Calculated properties

## gas-phase reaction Mo(MeCp)(CO)2(NO) + NH3 → Mo(NH2)(CO)2(NO) + MeCpH
ωB97M-V//PBE0-D3(BJ) results
remark: not checked against measurements; the saddle lies below the separated products; the barrier from the reactants' complex may be much higher
enthalpy of activation at 298 K (one step, relative to separated reactants): 165.6 kJ mol⁻¹
ΔG‡ (298 K, 1 bar), one step, relative to separated reactants: 210 kJ mol⁻¹
ΔG‡ (500 K, 1 bar), one step, relative to separated reactants: 242 kJ mol⁻¹
ΔG‡ (700 K, 1 bar), one step, relative to separated reactants: 273 kJ mol⁻¹

## gas-phase reaction Ni(MeCp)2 + NH3 → Ni(MeCp)(NH2) + MeCpH
r²SCAN-D4//PBE0-D3(BJ) results
remark: not checked against measurements; the saddle lies below the separated products; the barrier from the reactants' complex may be much higher
enthalpy of activation at 298 K (one step, relative to separated reactants): 120.5 kJ mol⁻¹

## the gas-phase abstraction Ir(MeCp)(cod) + OH → Ir(cyclo[CH2CH2CHCHCH2CHCHCH])(MeCp) + H2O, cod: 1,5-cyclooctadiene
ωB97M-V//ωB97X-D3(BJ) results
remark: this method missed its lab check on activation energies
ΔH‡(298 K) relative to separated reactants on the doublet surface: -21.8 kJ mol⁻¹

## gas-phase reaction InH2(NCO) → InH + HNCO
ωB97M-V//PBE0-D3(BJ) in PySCF results
remark: not checked against measurements
ΔH^‡(298 K), single step: 206.5 kJ mol⁻¹

## gas-phase reaction NH3 + cyclo[CH2SiH2CH2SiH2] → CH3SiH2CH2SiH2NH2, second reactant: a molecular model of a carbosilane ring of two Si; surface modeled: a low-k organosilicate
CCSD(T)//ωB97X-D3(BJ) results
remark: not checked against measurements
enthalpy of activation at 298 K (singlet pathway, from separated reactants): 133.9 kJ mol⁻¹

## the gas-phase reaction GeH3(OtBu) → GeH3(OH) + Me2C=CH2
PBE0-D3(BJ) results
remark: not checked against measurements
ΔH^‡(298 K), single step: 231.9 kJ mol⁻¹
molar entropy of activation for one step at 298 K and 1 bar: 17 J/(mol K)

## the gas-phase reaction GaH2(NHMe) → GaH + MeNH2
r²SCAN-D4//PBE0-D3(BJ) results
remark: not checked against measurements
ΔH^‡(298 K), single step: 238.3 kJ mol⁻¹

## gas-phase reaction W(NMe2)6 + H2O → W(NMe2)5(OH) + HNMe2
ωB97M-V//PBE0-D3(BJ) results
remark: not checked against measurements; the barrier from the reactants' complex may be much higher
enthalpy of activation at 298 K (one step, relative to separated reactants): 194.0 kJ mol⁻¹
ΔG‡ (298 K, 1 bar), one step, relative to separated reactants: 243 kJ mol⁻¹
ΔG‡ (500 K, 1 bar), one step, relative to separated reactants: 275 kJ mol⁻¹
ΔG‡ (700 K, 1 bar), one step, relative to separated reactants: 307 kJ mol⁻¹

## the gas-phase reaction Al(CH3CH(CH2)CH3)2(acac) → Al(CH3C(O)CHC(CH2)O)(CH3CH(CH2)CH3) + CH3CH(CH3)CH3, acac: acetylacetonate
ωB97M-V//PBE0-D3(BJ) results
remark: this method missed its lab check on main-group barriers
ΔH‡_298 (single step): 222.4 kJ mol⁻¹

## gas-phase reaction cod → cyclo[CH2CHCHCH2CHCHCHCH] + H2, cod: 1,5-cyclooctadiene
PBE0-D3(BJ) results
remark: the same calculation in ωB97M-V missed its lab check on main-group barriers
ΔH‡_298 (single step): 266.1 kJ mol⁻¹
S(TS) − S(reactants) at 298 K and 1 bar, single step: -10 J/(mol K)

## CH₃CH₂I oxidative addition to [Ru(dmbd)(CO)₂] forming [Ru(C₂H₅)(dmbd)I(CO)₂] in the gas phase, dmbd: 2,3-dimethylbutadiene
PBE0-D3(BJ)//ωB97X-D3(BJ) results
remark: the same calculation in ωB97M-V missed its lab check on activation energies; backside and radical paths weren't searched
enthalpy of activation at 298 K (singlet pathway, from separated reactants): 46.2 kJ mol⁻¹

## gas-phase reaction Ir(EtCp)(chd) + NH3 → Ir(NH2)(chd) + EtCpH, chd: 1,3-cyclohexadiene
ωB97M(2)//PBE0-D3(BJ) results
remark: not checked against measurements; the saddle lies below the separated products; the barrier from the reactants' complex may be much higher
enthalpy of activation at 298 K (one step, relative to separated reactants): 176.8 kJ mol⁻¹